{"compound": "RhPd3", "space_group": "Pm-3m, #221", "system": "neutral antisite Rh on the Pd sublattice, 32-atom supercell, Rh-rich conditions", "method": "DFT-PBEsol", "E_form [eV]": 0.17}
{"compound": "HfVGaN", "space_group": "P-3m1", "system": "neutral N vacancy (next to 6 V), 32-atom cell, from the pure elements", "method": "DFT-r2SCAN", "E_form [eV]": 3.36}
{"compound": "TiCo2Cu", "space_group": "P4/mmm", "system": "neutral Co-on-Ti antisite, 32-atom cell, from the pure elements", "method": "MACE-MPA-0 (machine-learned potential)", "E_form [eV]": 1.97}
{"compound": "CuAlTe2", "system": "neutral Cu vacancy in a sheet, 36-atom cell, from the pure elements", "method": "DFT (LDA)", "remark": "doubtful: it includes the strain energy of another functional's geometry", "E_form [eV]": 0.24}